Ti–O bond cleavage in Ti(OH)₃-OTi(OH)₃ (a cluster model of TiO₂) by OH⁻ in aqueous solution, 6 further explicit waters, etchant at 1 mol/L, hydrolysis by LC-ωPBE-D3(BJ)/SMD//B3LYP-D4 (remark: this method missed its lab check; the change with temperature is unreliable; the metal has fewer neighbors than in many solids, so may react far more easily than its film; the metal may hold too few waters; ωB97M-V's barriers on metals are below measured ones; forms with a further bridge, which can be much lower, were left out) -> log₁₀(k_TST/s⁻¹) per bond (80 °C, [etchant] = 1 M) 7.0
aqueous cleavage of the Si-O bond of SiH2(SiH3)-OH (a cluster model of silicon) by F⁻, 3 further explicit waters, etchant at 1 mol/L, associative path by PBE0-D3(BJ)/SMD//B3LYP-D4 (remark: this method missed its lab check; the change with temperature is unreliable; rough, as its top isn't a saddle) -> log₁₀(k_TST/s⁻¹) per bond (80 °C, [etchant] = 1 M) -1.4